When a Ga atom (with a share of the trapped electrons; neighbours O at 1.85, 1.89 and 1.91 Å; nearest metal Ga at 2.60 Å; 1.71 Å from the defect) at an O vacancy (charge 0; the missing O was bonded to 3 Ga; nearest metals Ga at 1.4 Å, Ga at 1.7 Å, Ga at 2.4 Å, Ga at 3.5 Å and In at 3.6 Å) in In-Ga-Zn oxide (amorphous, 1:4:1 metal atomic ratio) is calculated with HSE06 on r²SCAN geometries (remark: such values missed their lab check; a learned potential made the glass), the quadrupole coupling C_Q of ⁷¹Ga is -21.6 MHz and the field-gradient asymmetry η is 0.34. We ran LAK on r²SCAN geometries on a Ga atom (bonded to 4 O; 3.41 Å from the defect) at an O vacancy holding two H (charge +2; as one H on metal and a hydroxyl; the missing O was bonded to 2 Ga and 2 Zn; nearest metals Ga at 1.9 Å, Zn at 1.9 Å, Ga at 2.4 Å, Zn at 2.5 Å and Zn at 3.3 Å) in amorphous ternary oxide containing gallium and zinc in a mole ratio of 2 to 1 (remark: such values missed their lab check; a learned potential made the glass) and found that its quadrupole coupling C_Q of ⁷¹Ga is 14.7 MHz. We ran r2SCAN on a Ga atom (bonded to 4 O; to 5 O without the defect; 2.37 Å from the defect) at an O vacancy (charge +2; the missing O was bonded to 3 In and 1 Ga; nearest metals In at 2.2 Å, In at 2.3 Å, Ga at 2.4 Å, In at 2.5 Å and In at 3.3 Å) in In-Ga-Zn oxide (amorphous, 2:1:1 metal atomic ratio) (remark: such values missed their lab check; a learned potential made the glass; the sign means little, as η is near 1) and found that its quadrupole coupling C_Q of ⁷¹Ga is -14.4 MHz and its field-gradient asymmetry η is 0.99. We ran HSE06 on r²SCAN geometries on a Ga atom (bonded to 4 O; 3.61 Å from the defect) at an O vacancy with one H 3.5 Å away (charge -1; as H on metal; the missing O was bonded to 3 In and 1 Ga; the metals nearest to the vacant site are In at 1.6 Å, In at 1.8 Å, In at 2.2 Å, Zn at 3.5 Å and Ga at 3.6 Å) in non-crystalline InGaZnO4 (remark: such values missed their lab check; a learned potential made the glass; metals trap two of the electrons, and in HSE06 such forms are almost never as stable as charge +1) and found that its quadrupole coupling C_Q of ⁷¹Ga is -12.7 MHz.